formula	symmetry	case	functional	remark	result
V_O in a-In-Ga-O (In:Ga = 1:1)	-	number of atoms: 180, sample index: 3	HSE06 (relaxed in HSE06) + transition-state theory with r2SCAN prefactors	a learned potential made the glass; not checked against measurements; corrected for the glass's own relaxation	log₁₀(D / cm² s⁻¹) in charge state +2 at 100 °C -24.5; log₁₀(D / cm² s⁻¹) in charge state +2 at 200 °C -19.7; log₁₀(D / cm² s⁻¹) in charge state +2 at 300 °C -16.5; log₁₀(D / cm² s⁻¹) in charge state +2 at 400 °C -14.3
AlN(10-10), with one NH2 on each top Al and one H on each top N	-	gain peak (mostly the less bonded N-H stretch of hydrogen-bonded NH2 bonded to Al) in the infrared difference spectrum (after less before, reacting groups only, field normal to the surface, 20 cm-1 line width) of the step N-H* + SiMe3(NMe2) → N-SiMe3* + HNMe2, 0.9 nm² cell	r2SCAN+rVV10	not checked against measurements; the product may have lower forms	IR intensity increase ΔI per cell, as one line of the same peak height 6.4 km/mol
monoclinic HfO₂	P2₁/c, no. 14	Hf vacancy defect, charge -1, spin 1/2, about C1 symmetry, nucleus: Hf with 7 O at 2.02 to 2.26 Å, 3.1 Å from the atom with the most spin	HSE06	the state is in doubt	spin-up minus spin-down electron count in the atom's Voronoi cell 0.001 electrons; d-orbital spin population in the atom's PAW sphere 0.001 electrons
freestanding MoS₂ monolayer with adsorbed GeCl₄	-	molecular adsorption, coverage 0.72 nm⁻²	rev-vdW-DF2//r2SCAN+rVV10	not checked against measurements	E_ad (negative values indicate attraction to the surface) -0.38 eV
Al	Fm3̄m, no. 225	-	RPBE on rescaled r2SCAN geometries	not checked against measurements	ballistic conductance per cross-sectional area of the bulk crystal for [101̄] transport at room temperature 1.44 ×10¹⁵ S/m²
amorphous oxide with a metal composition of In:Ga:Zn = 1:1:2	-	Zn atom (neighbours O at 1.91, 1.98, 2.17 and 2.20 Å; nearest metal In at 2.79 Å; 2.19 Å from the defect) at an O vacancy (charge +1; the missing O was bonded to 1 In and 2 Zn; nearest metals Zn at 1.7 Å, Zn at 2.2 Å, In at 2.2 Å, Zn at 2.8 Å and In at 3.2 Å)	HSE06 on r2SCAN geometries	not checked against measurements; a learned potential made the glass; it may ionize in a larger cell; the isotropic part lacks core polarization; this form is never the stable one in HSE06	Fermi contact term a_iso for ⁶⁷Zn 33.9 MHz; ⁶⁷Zn hyperfine coupling A_xx (smallest-magnitude principal value) 29.1 MHz; principal ⁶⁷Zn hyperfine coupling constant of intermediate magnitude 32.7 MHz; largest-magnitude principal value of the ⁶⁷Zn hyperfine tensor 39.9 MHz
Al(N(CH3)2)I2 adsorbed on Al-terminated θ-CuAl2(001)	-	-	rev-vdW-DF2	this method missed its lab check	adsorption energy, with more negative values meaning stronger binding -2.42 eV; ΔE_f (vs. Al(s), CH₄(g), NH₃(g), HI(g), H₂(g)) -2.74 eV
reaction Ir(acac)3* → Ir(CH3C(O)CHC(CH2)O)(acac)2* + H* on Si-terminated IrSi(011) (axes b < a < c)	-	acac: acetylacetonate	rev-vdW-DF2	this method missed its lab check; the barrier may be too low, as DFT didn't follow the whole path	energy barrier for the surface reaction from the adsorbed initial state 1.17 eV; transition-state level on the energy profile, with the gas-phase reactant as zero -0.79 eV
gas-phase reaction Bi(NEtMe)3 → BiH(NEtMe)2 + MeN=CHMe	-	-	transition-state theory on ωB97M(2)//PBE0-D3(BJ)	not checked against measurements	log10(k∞/s⁻¹) at 200 °C -8.3; log10(k∞/s⁻¹) at 300 °C -4.5; log10(k∞/s⁻¹) at 400 °C -1.8
gaseous TiOI	-	name: iodooxotitanium	CCSD(T)//ωB97X-D3(BJ)	not checked against measurements; a large triples correction	vertical ionization potential 8.12 eV
reaction MoCp2Cl2* + O* → MoCpCl2* + cyclo[CH(O)CHCHCHCH]* on Mo(110)	-	-	optB88-vdW//rev-vdW-DF2	the same calculation in rev-vdW-DF2 missed its lab check; the barrier may be far too high, as the path may not begin at the reactant's lowest pose; only an estimate, as no saddle converged; further bonds break past the saddle	barrier height from the separately adsorbed reactants 0.94 eV
zinc-blende SiGe	-	Ge vacancy defect adjacent to Sb incorporated on the Si sublattice, alloy with ordered site occupancy, spin-only moment 1 μ_B at charge state 0, 0 μ_B at charge state -1	r2SCAN	the same atoms are lower as another defect; may be a broken-symmetry spin state; it has rearranged away from the named sites	mass-weighted displacement ΔQ between charge states 0 and -1 8.82 amu^½ Å; maximum atomic displacement between charge states 0 and -1 0.63 Å
clean (110) surface of tungsten in comparison with amorphous Al₂O₃ bearing 7.2 OH per square nanometer	-	initial uptake of tetrakis(dimethylamido)hafnium after the inhibitor acetic acid (100 Pa; a layer with a one-molecule gap in each cell wherever it stays), at 10 Pa precursor	transition-state theory on optB88-vdW//r2SCAN+rVV10 (no better than guessing on published processes)	r2SCAN+rVV10 missed its lab check on sticking probabilities; first steps on ideal surfaces, not a film's selectivity; one patch of a glass that a learned potential made; the slab has a lower form; this approach missed its lab check on selectivity; uptake on Al2O3 may be too low; uptake on W(110) is rough	log10 of the W(110)/Al₂O₃ uptake rate ratio at 150 °C -11.3; log10 of the W(110)/Al₂O₃ uptake rate ratio at 250 °C -9.3
otherwise hydrogen-covered GaN (0001) face with a single Mg atom incorporated at the closest equivalent outermost-layer site not directly bonded to the reaction center	-	reaction NH3(g) + CH3* → NH2* + CH4(g) (exchange with a surface group; the molecule's H atom bonds to the surface group's C atom, and the rest of the molecule stays on the surface) at a surface Ga atom, H-covered to 0.75 monolayer, next to an H-covered Ga, 1.05 nm² periodic surface cell	HSE06-D3(BJ)//r2SCAN+rVV10	not checked against measurements; other bonds change too; the surface rearranged as it relaxed	ΔE‡ (from the start of the path) 1.53 eV; ΔE‡ measured from the infinitely separated reactants -0.21 eV; reverse barrier from the adsorbed products 0.49 eV
gaseous CO	-	10 Pa partial pressure, N₂ buffer gas at 100 Pa	unimolecular rate theory on r2SCAN-D4//PBE0-D3(BJ)	the same calculation in ωB97M-V missed its lab check on main-group rates	log10 of an upper bound on the total one-step unimolecular decomposition rate in s⁻¹ at 100 °C -140.4; log10 of an upper bound on the total one-step unimolecular decomposition rate in s⁻¹ at 200 °C -109.3; log10 of an upper bound on the total one-step unimolecular decomposition rate in s⁻¹ at 300 °C -89.1; log10 of an upper bound on the total one-step unimolecular decomposition rate in s⁻¹ at 400 °C -74.8
GaN	P6₃mc, no. 186	sulfur on the nitrogen sublattice at a threading screw dislocation with b = [0001], [0001] Burgers vector, [0001] line, energetically preferred core among those found, defect–defect distance along the line 10.4 Å	r2SCAN	-	d_NN(S) at the dislocation core, q = +1 1.7 Å; Löwdin atomic charge of S at the dislocation core (defect charge state +1) 0.36 e; distance from the dislocation core center to the most stable site, q = +1 0.3 Å; excess Voronoi cell volume in the defect-free core at its preferred segregation site (charge state +1) -3.9 %
HBr adsorbed on diamond(100)-(2×1), with one H on each dimer atom	-	coverage 0.99 per nm², intact	RPBE-D3//r2SCAN+rVV10	not checked against measurements	E_ad (negative values indicate attraction to the surface) -0.19 eV
bilayer 1T-ZrSe₂ with antiparallel AbC–CbA stacking order	-	biaxial strain of -4%, stacking sequence read from the bottom up, capital letters denote anions	HSE06-D3(BJ) on r2SCAN+rVV10 geometries	not checked against measurements; sensitive to the layer spacing, which this method didn't relax	energy referenced to the AbC AcB stacking order 115.33 meV per unit cell
the gas-phase reaction Ni(dmamp)2 → Ni(dmamp) + dmamp	-	dmamp: 1-dimethylamino-2-methyl-2-propoxo	ωB97M-V//PBE0-D3(BJ)	not checked against measurements; a ground state's spin is unsure	bond dissociation enthalpy at 298 K 442.2 kJ mol⁻¹; reaction Gibbs energy, Δ_rG, at T = 298 K and p = 1 bar 367 kJ mol⁻¹; reaction Gibbs energy, Δ_rG, at T = 500 K and p = 1 bar 314 kJ mol⁻¹; reaction Gibbs energy, Δ_rG, at T = 700 K and p = 1 bar 262 kJ mol⁻¹
5-layer stack of H-MoTe2 in AbA BcB AbA BcB AbA stacking	-	site letters run upward through the stack, cations lowercase and anions uppercase	rev-vdW-DF2 with spin-orbit coupling	not checked against measurements	avg. ESP at layer 2 atoms minus avg. ESP at layer 1 atoms (bottom-up numbering) -45.2 mV; avg. ESP at layer 3 atoms minus avg. ESP at layer 2 atoms (bottom-up numbering) 51.6 mV; avg. ESP at layer 4 atoms minus avg. ESP at layer 3 atoms (bottom-up numbering) -51.6 mV; avg. ESP at layer 5 atoms minus avg. ESP at layer 4 atoms (bottom-up numbering) 45.2 mV
HfCu2P2	P-3m1	r2SCAN structure	PBEsol	-	average Fermi velocity 6.36 ×10⁵ m/s
A-La₂O₃	-	Al incorporated on the La sublattice, μ_tot(q = +1) = 1 μB, μ_tot(q = 0) = 0 μB	r2SCAN	-	mass-weighted displacement ΔQ between charge states +1 and 0 3.09 amu^½ Å; maximum atomic displacement between charge states +1 and 0 0.16 Å
defect complex of an oxygen vacancy and an added nitrogen atom near the a-Al₂O₃/a-InGaZnO₄ heterointerface	-	d_int = 0.7 Å (in a-InGaZnO₄, from interface #2)	r2SCAN	one site in one model; a lower structure may be missing; not checked against measurements	dissociation energy for release of a free N atom, E_F at midgap of a-InGaZnO₄ 2.72 eV; N binding energy with E_F at the conduction band edge of a-InGaZnO₄ (free-atom reference, positive = bound) 3.96 eV
nitrogen incorporated in place of oxygen in an amorphous oxide of In, Ga and Zn in the atomic ratio 2:2:1	-	charge state 0, bond lengths N–Ga 1.86 and 1.98 Å, N–In 2.20 Å	r2SCAN	a learned potential made the glass	Bader charge on that N atom -1.14 e